Calculated properties

We ran HSE06 on r2SCAN geometries on an O atom (bonded to 2 In and 2 Zn; to 2 In and 1 Zn without the defect; 2.51 Å from the defect) at interstitial H (charge -1; as H on metal; nearest metals Zn at 1.7 Å, In at 2.0 Å, Zn at 2.1 Å, Ga at 2.7 Å and Ga at 3.4 Å) in amorphous InGaZnO4 (cooled at 270 K/ps) (remark: such values missed their lab check; a learned potential made the glass; usually not the lowest form at this charge) and found that its ¹⁷O C_Q is 2.62 MHz.